Computed values

Fr2GeAs2 (space group C2/c), neutral Li interstitial, 30-atom cell, from the pure elements; HSE06 hybrid DFT (remark: doubtful: it includes the strain energy of another functional's geometry); E_f: 0.72 eV
Zr2Ta3Ge4 (space group #14), (010) facet, film thickness 6.9 Å; HSE06 hybrid DFT (remark: doubtful: it includes the strain energy of another functional's geometry); specific surface energy: 2.34 J m⁻²